First-principles data

| formula | symmetry | theory | theoretical density [g/cm^3] | energy above the lowest-energy combination of other phases [meV per atom] |
|---|---|---|---|---|
| Fe7Ba6O16Cl | I-42d | r²SCAN+U+rVV10 | 4.45 | 36 |